We ran r2SCAN+U on ordered Rb0.5Na0.5PuI4 (P2/m) and found that its dNN(Pu–I) is 3.05 Å, its dNN(Na–I) is 3.19 Å and its dNN(Rb–I) is 3.51 Å.
We ran DFT-r2SCAN on Sr2Mg4SnGe3 (P-4m2) and found that its average Bader volume per Sr atom is 21.4 Å³, its average Bader volume per Mg atom is 7.5 Å³, its average Bader volume per Sn atom is 39.9 Å³ and its average Bader volume per Ge atom is 43.8 Å³.
When PaPuGa6 (P-6m2) is calculated with DFT-r2SCAN, the resistivity × MFP, worst axis is 32.9 ×10⁻¹⁶ Ω m² and the current spin polarisation P is -32 %.
When Sr2PdGa2 (C2/m) is calculated with DFT-r2SCAN, the hyperbolic bandwidth is 0.00 eV and the absorptive part ε2 of the interband dielectric function averaged from 800 to 2500 nm is 33.